Simulation summary

Cs1 Hg2 Li2 Rb1 Se4 in Cmm2 was studied in r2SCAN+D3(BJ)-ATM (remark: doubtful), where its hole mass (harmonic mean over directions) equals 1.363 m_e.
Hf2 O8 Sn1 Ti1 in Cmm2 was studied in r2SCAN+D3(BJ)-ATM, where its hole mass (harmonic mean over directions) equals 1.910 m_e.
Br1 Cl5 Cs1 Ge1 Tl1 in Imm2 was studied in PBEsol (remark: doubtful), where its hole mass (harmonic mean over directions) equals 1.249 m_e.
Within r2SCAN+rVV10, Al1 In1 S1 Se1 in Pm is found to have a hole mass (harmonic mean over directions) of 0.507 m_e.